Simulation summary

Formula & Space group & Method & Result \\
\hline
triclinic As1 Co1 Cu1 O5 & P$\bar{1}$, no. 2 & r2SCAN+U+rVV10 & density 5.40 g/cm³; energy above competing phases 34 meV/atom \\
orthorhombic Al4 N5 Y1 & Cmmm, no. 65 & r²SCAN & density 4.31 g/cm³; energy above competing phases 199 meV/atom; cohesive energy 5.74 eV/atom \\
monoclinic Hg4 Po3 Te1 & Pm, no. 6 & r2SCAN+rVV10 & density 9.68 g/cm³; energy above competing phases 76 meV/atom; cohesive energy 1.60 eV/atom; states at Fermi level 0.06 per eV per atom \\
orthorhombic Pt4 Th1 Zr3 & Pmc2$_{1}$, no. 26 & r²SCAN & density 13.02 g/cm³; energy above competing phases 33 meV/atom; cohesive energy 6.92 eV/atom; states at Fermi level 0.46 per eV per atom \\